DFT results

polar o-Hf$_{0.5}$Zr$_{0.5}$O$_{2}$ with 6.25% of the cations replaced by Sc and 1.56% of the O sites left vacant as compensation, clamped to the polar phase's (001) plane at -3% biaxial strain, in its own lowest orientation, one quasi-random Hf15Zr15Sc2O63 cell | r²SCAN+rVV10 | volume per cation site 32.95 Å³ | mean in-plane stress (positive if tensile) -5.5 GPa
InGaZnO$_{4}$ (amorphous, low density, 5.24 g/cm³), In atom (bonded to 5 O; 3.84 Å from the defect) at an O vacancy (charge +2; the missing O was bonded to 2 Ga and 1 Zn; nearest metals Zn at 1.7 Å, Ga at 2.6 Å, Ga at 2.8 Å, Ga at 3.6 Å and Ga at 3.7 Å) | HSE06 on r²SCAN geometries (remark: such values missed their lab check, which had only other elements; a learned potential made the glass; includes a lasting rearrangement of the glass) | quadrupole coupling C_Q of ¹¹⁵In 284 MHz
WOF$_{2}$ adsorbate on the silicon-terminated (112) face of tetragonal-phase WSi$_{2}$ | rev-vdW-DF2 (remark: this method missed its lab check on binding energies; some starts fell apart, so it may be short-lived) | harmonic free energy of adsorption at 10 Pa (200 °C) -2.04 eV | harmonic free energy of adsorption at 10 Pa (300 °C) -1.75 eV | harmonic free energy of adsorption at 10 Pa (400 °C) -1.47 eV
zircon-type hafnium orthosilicate, As substitutional on O | r²SCAN with HSE06 band edges (remark: an unsure finite-size correction; the host's gap may be too narrow; this method missed its lab check) | transition level above valence band (+5/+3) 2.51 eV | transition level below conduction band (+5/+3) 4.74 eV
perovskite SrHfO3 with 1 Ga for Hf and 1 Nb for Hf in 8 formula units, lowest arrangement found, stress-free, space group P-1 | HSE06 on r²SCAN+rVV10 geometries (remark: not checked against measurements) | calculated band gap 4.55 eV
bixbyite In2O3 in Ia-3, Si on In's site, S6-symmetric In site, charge +1, no free-carrier scattering, 1e20 defects/cm³, 300 K, relaxation-time approximation | PBEsol (partly with r²SCAN force constants) + T-matrix and Boltzmann transport (remark: the same calculation in r2SCAN missed its lab check on dopants that give free carriers; the defect's scattering is probably a little low) | phonon frequency (below which 50% of the heat is carried) 1.4 THz | phonon mean free path (below which 50% of the heat is carried) 130 nm
amorphous Al2O3 with 7.2 OH per nm², reaction O-[C3H9Si]* + MoO2Cl2 → O-MoOCl2(O[C3H9Si])* at a full inhibitor layer of hexamethyldisilazane (bound by SiMe3(NHSiMe3) + H* → SiC3H9* + SiC3H11N; 2.7 per nm²), 1.11 nm² cell, gas at 10 Pa | transition-state theory on r²SCAN+rVV10 (remark: not checked against measurements; one patch of a glass that a learned potential made; the slab has a lower form; with estimated vibrations) | log10 of the prefactor of the reaction from the adsorbed state in s⁻¹ (400 °C) 13.2 | log10 of the rate constant of the reaction from the adsorbed state in s⁻¹ (400 °C) 2.0
gas-phase dissociation SiF3(SMe) → SiF2(SMe) + F | CCSD(T)//ωB97X-D3(BJ) (remark: not checked against measurements) | bond dissociation energy at 0 K 6.93 eV
the gas-phase reaction Hf(NHtBu)4 → Hf(NHtBu)3 + NHtBu | ωB97M(2)//PBE0-D3(BJ) (remark: not checked against measurements) | bond dissociation enthalpy at 298 K 422.2 kJ/mol
reaction Hacac* → acac* + H* on Al/Ir-terminated IrAl(110), Hacac: acetylacetone (enol), acac: acetylacetonate | RPBE//rev-vdW-DF2 (remark: not checked against measurements) | reaction energy (each species adsorbed separately) -0.43 eV
W (110), bare, reaction Mo(NtBu)2(NMe2)2 → Mo(NtBu)(NMe2)2* + NtBu* (Mo(NtBu)2(NMe2)2 = bis(tert-butylimido)bis(dimethylamido)molybdenum) at a full inhibitor layer of aniline (bound by aniline → C6H6N* + ½ H2; 2.0 per nm²), 1.48 nm² cell | r²SCAN+rVV10 (remark: an unconfirmed saddle) | reacting Mo-N distance at the transition state 3.04 Å | reacting Mo-W distance at the transition state 3.89 Å | reacting N-W distance at the transition state 1.84 Å
dissociative ionization of gaseous Mo(CO)₄(PH₃) to Mo(CO)₃(PH₃)⁺ + CO + 2e⁻ by electron impact | PBE0-D3(BJ)//ωB97X-D3(BJ) (remark: not checked against measurements) | thermochemical threshold energy at 0 K 9.28 eV
the gas-phase ion-pair formation e⁻ + MoO2(OiPr) → MoO2⁻ + OiPr⁺ (rearranged) + e⁻ | r²SCAN-D4//ωB97X-D3(BJ) (remark: not checked against measurements) | thermochemical threshold energy at 0 K 8.21 eV
a-InGaZnO (In:Ga:Zn = 3:1:1) with one O atom replaced by N, at an O site originally bonded to Ga at 1.87 Å, In at 2.18 Å, In at 2.25 Å, In at 2.30 Å | HISS (remark: a learned potential made the glass; not checked against measurements, and a related check on crystals missed; one site in one model) | reaction energy of filling the O vacancy (negative if favourable) (from ½N2, charge 0 when empty and -1 when filled, Fermi level at the conduction band minimum) -0.26 eV | reaction energy of filling the O vacancy (negative if favourable) (from ½N2, charge +2 when empty and -1 when filled, Fermi level at the conduction band minimum) -1.30 eV
a free-standing (110) film of 6 cation layers cut from tetragonal (P42/nmc) Hf0.5Zr0.5O2, indexed on a 3.6 × 3.6 × 5.2 Å cell, Hf and Zr in alternate planes, with 1 HF taken up on each face per 26 Å² cell | HSE06 on r²SCAN+rVV10 geometries (remark: this method missed its lab check; it may have no barrier to the lower form; sensitive to the arrangement of H; only metastable; the k-mesh can miss a band edge) | ionisation energy (from the bulk band edge, mean of both faces) 8.88 eV
acid dissociation [Ga(OH)$_{2}$(H$_{2}$O)$_{4}$]⁺(aq) ⇌ [Ga(OH)$_{3}$(H$_{2}$O)$_{2}$](aq) + H$_{2}$O + H⁺(aq) | r²SCAN-D4/SMD//B3LYP-D4 with 12 explicit outer waters (remark: the same calculation in ωB97M-V/SMD missed its lab check; the method's mean absolute error on like measurements is 2.6 log units) | pKa at 25 °C 4.3